{"formula": "orthorhombic MgScCo2Ni2", "sg": "Imm2", "xc": "r2SCAN+rVV10", "magnetization M [Bohr magnetons per atom]": 0.58}
{"formula": "cubic Co8N", "sg": "Fm-3m", "case": "+1.5% shear strain between [001] and [110]", "xc": "LDA", "magnetization M [Bohr magnetons per atom]": 1.18}